{"compound": "a-In-Zn-O (cation ratio In:Zn = 1:1)", "system": "O atom (bonded to 3 In and 1 Zn; 2.28 Å from the defect) at interstitial H (charge +1; as a hydroxyl; nearest metals Zn at 2.5 Å, In at 2.6 Å, In at 2.6 Å, Zn at 2.6 Å and Zn at 2.9 Å)", "method": "LAK on r2SCAN geometries", "remark": "such values missed their lab check; a learned potential made the glass; includes a lasting rearrangement of the glass", "C_Q(¹⁷O) [MHz]": -1.84}
{"compound": "isolated slab with 6 metal-atom layers built from bulk P21/c Hf0.5Zr0.5O2 in the (010) orientation", "system": "alternating Hf and Zr planes, 1 HF adsorbed per 27 Å² cell on each surface", "method": "one-shot HSE06 on r2SCAN+rVV10 orbitals and geometries", "remark": "not checked against measurements", "surface energy σ (mean of both faces, relative to the crystal and free HF at 0 K) [J m⁻²]": 0.31, "E_form from bulk monoclinic P21/c and free molecular HF at 0 K [meV per cation]": 86.6, "E_ads per HF on the clean slab (negative if exothermic) [eV]": -1.728}
{"compound": "the aqueous cleavage of the Si-O bond of Si(OH)3-OGe(OH)3 (a cluster model of SiGe's oxide) by HF with H3O⁺", "system": "3 further explicit waters, etchant at 1 mol/L, its parts already together, associative path", "method": "r2SCAN-D4/SMD//B3LYP-D4", "remark": "this method missed its lab check", "effective activation Gibbs energy at 25 °C (maximum rise above the lowest preceding minimum, reactants included) [kJ mol⁻¹]": 50.1, "log10 of the Eyring rate constant per bond (s⁻¹) at 25 °C and 1 M preassociated etchant": 4.0}
{"compound": "beta-Si3N4", "system": "phosphorus substitutional on silicon (P_Si), charge state +1, free-carrier scattering neglected, defect concentration 1 × 10²⁰ cm⁻³, directionally averaged", "method": "HSE06 (partly with r2SCAN force constants) + T-matrix and Boltzmann transport", "remark": "the same calculation in r2SCAN missed its lab check on dopants that give free carriers; the defect's scattering is probably a little low; this method makes the pure crystal's conductivity far too high", "κ_lat(200 K) [W/(m K)]": 329, "κ_lat(400 K) [W/(m K)]": 128, "κ_lat(600 K) [W/(m K)]": 77.3}
{"compound": "a single Ru adatom at an A step (with a square microfacet), with In in every third site of its edge, of Ru(0001)", "method": "PBEsol", "remark": "the same calculation in r2SCAN+rVV10 missed its lab check on barriers; the adatom is metastable, as it's lower once it enters or rearranges the surface; the added element's arrangement is assumed", "upper-terrace diffusion barrier (hopping) [eV]": 0.873, "hop barrier for an adatom attached at the step's foot, moving along the step [eV]": 1.662, "step-descent barrier by hopping, from the upper step edge [eV]": 1.102, "step-edge (Ehrlich–Schwoebel) barrier for interlayer hopping, descent saddle minus terrace saddle [eV]": 0.546, "Ea for step descent by exchange (initial state at the upper step edge) [eV]": 0.510, "additional step-edge barrier for exchange descent, taken as descent saddle energy minus terrace saddle energy [eV]": -0.045}
{"compound": "amorphous Al2O3 surface with an OH density of 7.2 nm⁻²", "system": "tricarbonyl(cycloheptatriene)molybdenum adsorbed on a full inhibitor layer of aniline (bound by aniline + OH* → C6H6N* + H2O; 4.5 per nm²), less one molecule per cell,, 1.11 nm² of surface per supercell", "method": "transition-state theory on r2SCAN+rVV10", "remark": "not checked against measurements; one patch of a glass that a learned potential made; the slab has a lower form; with estimated vibrations", "Ea(molecular desorption, 250 °C) in the Arrhenius rate law [eV]": 0.60, "log10 of the pre-exponential for desorption of the adsorbed molecule without reaction, in s⁻¹, at 250 °C": 17.9, "log10 of the molecular desorption rate constant in s⁻¹ at 150 °C": 10.7, "log10 of the molecular desorption rate constant in s⁻¹ at 250 °C": 12.1, "log10 of the molecular desorption rate constant in s⁻¹ at 350 °C": 13.1}
{"compound": "the reaction Al(CH3CH(CH2)CH3)2(acac)* → Al(CH3CH(CH2)CH3)(acac)* + CH3CH(CH2)CH3* on Al/Sc-terminated Al3Sc(111)", "system": "acac: acetylacetonate", "method": "harmonic transition-state theory on r2SCAN+rVV10//rev-vdW-DF2", "remark": "the same calculation in rev-vdW-DF2 missed its lab check on barriers", "log10 of the rate constant of the forward reaction in s⁻¹ at 200 °C": 0.2, "log10 of the rate constant of the forward reaction in s⁻¹ at 300 °C": 2.5, "log10 of the rate constant of the forward reaction in s⁻¹ at 400 °C": 4.1, "log10 of the backward rate constant in site⁻¹ s⁻¹ at 300 °C and unit coverages": -0.7, "log10 γ at 300 °C, γ = reaction probability per gas-surface collision": -3.2}
{"compound": "intermediate in the aqueous oxidation of the Ge-Si bond of GeH2(SiH3)-SiH3 (a cluster model of SiGe) by HO2⁻", "system": "no further explicit waters, etchant at 1 mol/L, multistep oxidation; at this point: with the bond whole", "method": "B3LYP-D4/C-PCM", "Ge-Si bond distance (bond to the leaving group) [Å]": 2.611}
{"compound": "gas-phase reaction Pt(iPr-amd)2 + H2O → Pt(OH)(iPr-amd) + HiPr-amd", "system": "iPr-amd: N,N'-diisopropylacetamidinato", "method": "transition-state theory on r2SCAN-D4//PBE0-D3(BJ)", "remark": "not checked against measurements; the saddle lies below the separated products; the barrier from the reactants' complex may be much higher", "log10(k_obs/s⁻¹) under pseudo-first-order conditions, 100 Pa co-reactant, 200 °C": -4.5, "log10(k_obs/s⁻¹) under pseudo-first-order conditions, 100 Pa co-reactant, 300 °C": -3.4, "log10(k_obs/s⁻¹) under pseudo-first-order conditions, 100 Pa co-reactant, 400 °C": -2.7}
{"compound": "zinc blende AlN with Ca on 8.33% of the cation sites and Ta on 4.17% of the cation sites", "system": "stress-free, one quasi-random Al42Ca4Ta2N48 cell", "method": "PBEsol", "remark": "not checked against measurements", "E − Ewz [meV per formula unit]": 98.2}
{"compound": "hexagonal GaN", "system": "iridium interstitial defect (Ir_i), net spin moment: 1 μB for charge 0, 0 μB for charge -1", "method": "HISS", "remark": "such values missed their lab check", "vertical emission energy for radiative capture of an electron by the defect in charge state 0 [eV]": 0.30, "vertical photoionization energy for electron emission from charge state -1 [eV]": 1.60, "vertical transition energy for radiative hole capture, initial charge state -1 [eV]": 2.46, "E_abs for hole photoemission to the valence band from q = 0 (vertical) [eV]": 3.76}
{"compound": "amorphous In-Ga-Zn oxide (In:Ga:Zn = 4:1:1)", "system": "O atom (bonded to 3 In and 1 Zn; 3.82 Å from the defect) at interstitial H (charge +1; as a hydroxyl; nearest metals Zn at 2.2 Å, Zn at 2.3 Å, In at 2.7 Å, In at 2.7 Å and In at 2.8 Å)", "method": "LAK on r2SCAN geometries", "remark": "such values missed their lab check; a learned potential made the glass; includes a lasting rearrangement of the glass", "C_Q(¹⁷O) [MHz]": 3.61}